When an O atom (bonded to 1 In and 2 Ga at 1.81 to 2.10 Å) in amorphous In-Ga-Zn-O (In:Ga:Zn = 4:2:3) (defect-free, quenched sample 6) is calculated with r2SCAN with semicore states (remark: such values missed their lab check; a learned potential made the glass), the nuclear quadrupole coupling constant C_Q of ¹⁷O is 5.17 MHz. We ran HSE06 on r2SCAN geometries on an O atom (bonded to 2 In and 1 Zn; 3.19 Å from the defect) at interstitial H (charge +1; as a hydroxyl; nearest metals Ga at 2.3 Å, Ga at 2.7 Å, In at 2.8 Å, Zn at 2.9 Å and In at 3.0 Å) in amorphous InGaZnO4 (cooled at 3 K/ps) (remark: such values missed their lab check; a learned potential made the glass; includes a lasting rearrangement of the glass) and found that its nuclear quadrupole coupling constant C_Q of ¹⁷O is 5.24 MHz.